Simulation summary

According to r2SCAN+rVV10, the reaction HF(g) → HF(surface, split or whole) on 4H-SiC(0001) with one H on each top Si atom, after adsorbing 6.1 HF per nm² (0.98 nm² surface cell) (remark: this method missed its lab check on metals; a rebuilt layer, which a real surface needn't reach; on the hexagonally stacked one of this polytype's two terraces) has a mean reaction energy (from zero up to this coverage) of -1.10 eV and a mean reaction energy (from 4.1 per nm² up to this coverage) of -1.11 eV.